DFT results

Calculations on triclinic Li₃BiO(OH)₄·2H₂O in #2 with r²SCAN+rVV10 yield an electrons per atom (filled shells, Bi 6s) of 1.7, a band centre from the valence band top (filled shells, Bi 6s) of -7.78 eV, an electrons per atom (filled shells, Bi 6p) of 1.5, a band centre from the valence band top (filled shells, Bi 6p) of -2.90 eV, an electrons per atom (filled shells, O 2p) of 5.1 and a band centre from the valence band top (filled shells, O 2p) of -2.85 eV.
With r²SCAN+rVV10, we obtain for triclinic C₁₂H₁₅Br₃ in #2 an electrons per atom (filled shells, C 2p) of 3.1, an electrons per atom (filled shells, H 1s) of 0.7, a band centre from the valence band top (filled shells, H 1s) of -5.14 eV, an electrons per atom (filled shells, Br 4p) of 5.2 and a band centre from the valence band top (filled shells, Br 4p) of -1.84 eV.
Calculations on orthorhombic Cs₂RbScBi₂ in #72 with r²SCAN+rVV10 yield an electrons per atom (filled shells, Bi 6s) of 1.8, a band centre from the valence band top (filled shells, Bi 6s) of -9.73 eV, an electrons per atom (filled shells, Bi 6p) of 4.5 and a band centre from the valence band top (filled shells, Bi 6p) of -1.12 eV.
With DFT (r2SCAN), we obtain for hexagonal Ti₂FeGa₃ in #194 an electrons per atom (filled shells, Ga 4p) of 2.5 and a band centre from the Fermi level (filled shells, Ga 4p) of -3.90 eV.
Calculations on trigonal CaPtGeO₆ in #163 with DFT (r2SCAN) yield an electrons per atom (filled shells, O 2p) of 4.9 and a band centre from the valence band top (filled shells, O 2p) of -2.96 eV.
With r²SCAN+rVV10, we obtain for triclinic C₁₀H₁₁FeN₄O₃S in #2 an electrons per atom (filled shells, Fe 3d) of 6.3, a band centre from the valence band top (filled shells, Fe 3d) of -2.07 eV, an electrons per atom (filled shells, C 2p) of 2.7, a band centre from the valence band top (filled shells, C 2p) of -5.16 eV, an electrons per atom (filled shells, O 2p) of 4.1 and a band centre from the valence band top (filled shells, O 2p) of -5.32 eV.
Calculations on monoclinic Bi₂IrO₆ in #7 with DFT (r2SCAN) yield an electrons per atom (filled shells, Bi 6s) of 1.7, a band centre from the Fermi level (filled shells, Bi 6s) of -8.58 eV, an electrons per atom (filled shells, Bi 6p) of 1.3, a band centre from the Fermi level (filled shells, Bi 6p) of -4.02 eV, an electrons per atom (filled shells, Ir 5d) of 6.1 and a band centre from the Fermi level (filled shells, Ir 5d) of -5.04 eV.
Calculations on rhombohedral Rb₆(AsF₆)F₆ in #148 with DFT (r2SCAN) yield an electrons per atom (filled shells, F 2p) of 5.6 and a band centre from the Fermi level (filled shells, F 2p) of -1.96 eV.
Calculations on Tl2ZrI5Cl in I4mm with r²SCAN+rVV10 yield an electrons per atom (filled shells, Tl 6s) of 2.0, a band centre from the valence band top (filled shells, Tl 6s) of -4.70 eV, an electrons per atom (filled shells, Tl 6p) of 0.8, an electrons per atom (filled shells, Zr 4d) of 2.6, an electrons per atom (filled shells, I 5p) of 5.3 and a band centre from the valence band top (filled shells, I 5p) of -1.83 eV.
Calculations on tetragonal Sc₂Ni₂In in #127 with DFT (r2SCAN) yield an electrons per atom (filled shells, Sc 3d) of 1.9, a band centre from the Fermi level (filled shells, Sc 3d) of -2.00 eV, an electrons per atom (filled shells, Ni 3d) of 8.9, a band centre from the Fermi level (filled shells, Ni 3d) of -1.85 eV, an electrons per atom (filled shells, In 5s) of 1.2 and a band centre from the Fermi level (filled shells, In 5s) of -6.11 eV.
With DFT (r2SCAN), we obtain for hexagonal Ca₃Mg₂Pd₃ in #193 an electrons per atom (filled shells, Pd 4d) of 9.7 and a band centre from the Fermi level (filled shells, Pd 4d) of -2.86 eV.
With DFT (r2SCAN), we obtain for tetragonal La₂YMgCo in #123 an electrons per atom (filled shells, Co 3d) of 7.9 and a band centre from the Fermi level (filled shells, Co 3d) of -2.12 eV.
With DFT (r2SCAN), we obtain for cubic Cu₂ZnGa in #225 an electrons per atom (filled shells, Ga 4p) of 3.2 and a band centre from the Fermi level (filled shells, Ga 4p) of -4.19 eV.
Calculations on monoclinic Rb₂CaCeS₄ in #10 with r²SCAN+rVV10 yield an electrons per atom (filled shells, Rb 4p) of 6.0, a band centre from the valence band top (filled shells, Rb 4p) of -10.06 eV, an electrons per atom (filled shells, Ce 5d) of 2.1, an electrons per atom (filled shells, Ce 4f) of 1.0, a band centre from the valence band top (filled shells, Ce 4f) of -0.67 eV and an electrons per atom (filled shells, S 3p) of 5.0.
Calculations on tetragonal DyFeSi in #129 with DFT (r2SCAN) yield an electrons per atom (filled shells, Dy 5d) of 2.3, a band centre from the Fermi level (filled shells, Dy 5d) of -2.38 eV, an electrons per atom (filled shells, Fe 3d) of 6.8, a band centre from the Fermi level (filled shells, Fe 3d) of -2.57 eV, an electrons per atom (filled shells, Si 3p) of 3.2 and a band centre from the Fermi level (filled shells, Si 3p) of -3.14 eV.
With DFT (r2SCAN), we obtain for monoclinic Sc₃Zr₂N₄ in #12 an electrons per atom (filled shells, Sc 3d) of 1.6, a band centre from the Fermi level (filled shells, Sc 3d) of -3.18 eV, an electrons per atom (filled shells, Zr 4d) of 2.6, a band centre from the Fermi level (filled shells, Zr 4d) of -3.00 eV, an electrons per atom (filled shells, N 2p) of 4.2 and a band centre from the Fermi level (filled shells, N 2p) of -4.33 eV.